| Crystal | Space group | System | Theory | Formation energy E_f [eV] |
|---|---|---|---|---|
| Mo3S3Se2Te | P3m1, trigonal | neutral Te interstitial (Te_i), 36-atom cell, from the pure elements | MACE-MPA-0+D3(BJ) (machine-learned potential) | 2.64 |